Simulation summary

crystal, case, method, saddle-point distance R(H···O) of the bond formed in the reaction [Å], saddle-point distance R(Ti···O) of the bond formed in the reaction [Å], saddle-point distance R(O···H) of the bond broken in the reaction [Å], saddle-point distance R(Ti···O) of the bond broken in the reaction [Å], lower bound on the magnitude of the unstable-mode frequency at the transition state [cm⁻¹]
α-cristobalite SiO2(101) surface with 4.9 single silanol groups/nm², "reaction O-H* + Ti(OEt)4 → O-Ti(OEt)3* + EtOH (first ligand exchange), in-plane supercell area of 1.63 nm²", r2SCAN+rVV10, 1.31, 2.25, 1.13, 2.12, 272